Calculated properties

formula & space group & system & functional & remark & result \\
\hline
Mg2HfZn3 & - & (101) film, about 12 Å thick ({310} on the underlying cubic axes), with Li for the outermost Mg & r2SCAN meta-GGA & - & mean density of states in a window of roughly ±0.2 eV centred on EF 0.511 states/eV per atom \\
HfPdCuSi2 & I-4m2 & - & r2SCAN meta-GGA & - & mean density of states in a window of roughly ±0.2 eV centred on EF 0.252 states/eV per atom \\
Ti6N2O(10-10) surface & #162 & 4.5 Å film & r2SCAN meta-GGA & - & mean density of states in a window of roughly ±0.2 eV centred on EF 0.701 states/eV per atom \\
CoAl12(001) surface & #204 & 3.7 Å film & HSE06 hybrid DFT & doubtful: the k-mesh, or the interpolation on it, may be too coarse & mean density of states in a window of roughly ±0.2 eV centred on EF 0.461 states/eV per atom \\
Hf2ZrC2N & #164 & - & r2SCAN meta-GGA & - & mean density of states in a window of roughly ±0.2 eV centred on EF 0.153 states/eV per atom \\
CoPtGe4 & R-3m & - & HSE06 hybrid DFT & - & mean density of states in a window of roughly ±0.2 eV centred on EF 0.202 states/eV per atom \\
Cr2InCl6(11-20) surface & #162 & 12.4 Å film & DFT (PBEsol) & - & mean density of states in a window of roughly ±0.2 eV centred on EF 0.417 states/eV per atom; spin polarisation in the vicinity of the Fermi level 100 %; maximum atom-resolved spin moment 3.244 μ_B \\
Be6NiZn & R-3m & (11-20) surface, 3.7 Å film & DFT (PBEsol) & - & mean density of states in a window of roughly ±0.2 eV centred on EF 0.347 states/eV per atom \\
NiAs-type IrSb(11-20) surface & - & 12.0 Å film & r2SCAN+SOC & - & mean density of states in a window of roughly ±0.2 eV centred on EF 0.426 states/eV per atom \\
BaGdO2(11-20) surface & #166 & 5.3 Å film & DFT (PBEsol) & - & mean density of states in a window of roughly ±0.2 eV centred on EF 0.594 states/eV per atom; spin polarisation in the vicinity of the Fermi level -18.73 %; maximum atom-resolved spin moment 6.851 μ_B \\
PdAu3Al(001) surface & #12 & 18.4 Å film & DFT (PBEsol) & - & mean density of states in a window of roughly ±0.2 eV centred on EF 0.343 states/eV per atom \\
CaPuO4(11-20) surface & #166 & 5.8 Å film & r2SCAN meta-GGA & doubtful & mean density of states in a window of roughly ±0.2 eV centred on EF 0.339 states/eV per atom; spin polarisation in the vicinity of the Fermi level 100 % \\
MgAu8Ga2 & C2/m & (001) surface, 12.4 Å film & HSE06 hybrid DFT & - & mean density of states in a window of roughly ±0.2 eV centred on EF 0.251 states/eV per atom \\
Ni2AuIn4 & #166 & - & DFT (PBEsol) & - & mean density of states in a window of roughly ±0.2 eV centred on EF 0.471 states/eV per atom; arithmetic mean of the Voigt and Reuss shear moduli 28.63 GPa; E_VRH 78.09 GPa; elastic constant C11 118.7 GPa; elastic constant C12 82.20 GPa; elastic constant C13 79.71 GPa \\
MgGa3(111) surface & #221 & 7.2 Å film & r2SCAN+SOC & doubtful: the k-mesh, or the interpolation on it, may be too coarse & mean density of states in a window of roughly ±0.2 eV centred on EF 0.478 states/eV per atom \\
Ga2AsSb(100) surface & #4 & 11.4 Å film & v2-sregTM & - & mean density of states in a window of roughly ±0.2 eV centred on EF 0.217 states/eV per atom \\